DFT results

Within TASK on r2SCAN geometries, Zn2SnO4 (P4122) with W on 3.12% of the Zn sites (7.7×10²⁰ cm⁻³) (periodic array of neutral dopants, site beside 6 O, at the undoped r2SCAN lattice, site symmetry 2, no spin-orbit coupling) (remark: not checked against measurements) is found to have a share of the conduction band edge on W of 2.9 % and a spin splitting of the conduction band edge (minority minus majority) of 0.018 eV.